DFT results

CaPt2GeSi in P4/nmm, (100) surface, 12.7 Å film by HSE06 -> calculated band gap 0.00 eV
TiPSe, (001)-oriented film, about 12 Å thick (on the ordered crystal's own axes) by SOGGA -> calculated band gap 0.00 eV
Al2Mo3W3 (10-10) in R32, rhombohedral, 10.1 Å film by LDA -> calculated band gap 0.00 eV
Mg3S2Se (010) in Cc, monoclinic, 6.1 Å film by HISS -> calculated band gap 4.18 eV
CuBaBSe3 (100) in C2/m, monoclinic, 15.4 Å film by HSE12s+SOC (remark: doubtful: the cells may differ in a second way, such as a distortion that only some of them made, so their differences needn't come from the stated change) -> calculated band gap 1.33 eV
AuPt (100) in Cmmm, orthorhombic, 6.9 Å film by r2SCAN -> calculated band gap 0.00 eV [experimental value: bulk Au0.5Pt0.5 (alloy): band gap 0 eV (metallic, no gap)]
Rb2MgClBr3 in Immm by HSE06 -> calculated band gap 5.20 eV
PtSnHfS2Se4 in Cm, monoclinic by M11 -> calculated band gap 5.73 eV
NiMoTiHf in P4mm, tetragonal by PBEsol -> calculated band gap 0.00 eV
In2Te3 in R-3c, (10-11) surface, 6.1 Å film by HSE06 -> calculated band gap 1.27 eV [experimental value: bulk In2Te3 (F-43m): band gap 1.0 eV (298 K)]
SrMgAgSn2 in I-4m2, (100) surface, 6.9 Å film by BEEF-vdW -> calculated band gap 0.00 eV
Ir2NbTiY (100) in I-4m2, tetragonal, 6.5 Å film by HSE06 -> calculated band gap 0.00 eV
Cd3ZnSTe3 in R3m, rhombohedral by HSE06 -> calculated band gap 1.48 eV
Ti4InGeN2 in P-6m2, (11-20) surface, 6.0 Å film by HSE06 -> calculated band gap 0.00 eV
InTeS2 in R-3m, rhombohedral by HSE06 -> calculated band gap 0.00 eV
PdRb2F6 (111) in Fm-3m, cubic, 9.9 Å film by HSE06 -> calculated band gap 4.82 eV
pyrite-type PbO2 in Pa-3, (001) surface, 10.8 Å film by HSE06 -> calculated band gap 1.00 eV [experimental value: bulk PbO2 (β, P42/mnm): optical gap 1.7 eV]
Nb2Ta2Hf (0001) in R-3m, rhombohedral, 9.5 Å film by BEEF-vdW -> calculated band gap 0.00 eV
Cu4Ag4PtRu5 in P-1, triclinic by HSEsol -> calculated band gap 0.00 eV
SnPd2Ti, (100)-oriented film, about 8 Å thick ({110} on the underlying tetragonal axes) by PBEsol -> calculated band gap 0.00 eV
NbTiHfN3 (11-20) in P3m1, trigonal, 6.2 Å film by r2SCAN -> calculated band gap 0.00 eV
Ni2Ir4W3Mo3 in Imm2, orthorhombic by PBEsol -> calculated band gap 0.00 eV
AuInSn2 in R3m by PBEsol -> calculated band gap 0.00 eV
Zn2CoFeHf8 in I4/mmm, tetragonal by r2SCAN -> calculated band gap 0.00 eV